First-principles data

According to rev-vdW-DF2, the band of the symmetric C-H stretch of CH3 bonded to N (3 modes per cell) at the reacting site after the step O-H* + Hf(NEtMe)4 → O-Hf(NEtMe)3* + HNEtMe on alpha-cristobalite SiO2 (101) surface carrying 4.9 × 10¹⁴ single silanols/cm² (lateral cell size 1.6 nm²) (remark: not checked against measurements; the product may have lower forms) has an IIR per cell (E ⊥ surface) of 100 km/mol.
According to GGA-PBEsol, the band of the Si-H stretch of SiH bonded to C and two Cl (one mode per cell) at the reacting site after the step SiH2Cl2(g) → SiHCl2* + H* (at the two atoms of one dimer (bare Si and bare C)) on clean Si(001)-(2×1) surface (lateral cell size 2.4 nm²) (remark: not checked against measurements; the product may have lower forms) has an IIR per cell (E ⊥ surface) of 0.3 km/mol.